Simulation summary

Lu0.2Bi1.8Sn2O7 in Fd-3m, random alloy by r²SCAN (remark: The cell didn't keep the structure that is given, since the atoms of one kind of site moved 0.35 Å together, so its values are those of a distorted form) => atomic volume 13.9 Å³/atom
marcasite-type FeSe2, O(Se) by r2SCAN with HSE06 band edges (remark: further charges may be stable) => emission bandwidth at 300 K for hole capture by a center of charge -1 0.21 eV